rVV10 predicts that the In$_{Pb}$ defect in PbSnS$_2$ (P3m1, no. 156) (site fraction 1/9) has a density of states within about 0.4 eV of the Fermi energy of 0.130 states/eV per atom.
HSE06 predicts that W substituting for Mo in V2MoAl (P42/mmc) (25% W) has a density of states within about 0.4 eV of the Fermi energy of 0.687 states/eV per atom.